DFT results

When Na3AuO [Pm-3m] (+2% biaxial strain in the (001) plane) is calculated with BEEF-vdW, the volume per atom is 20.5 Å^3/atom.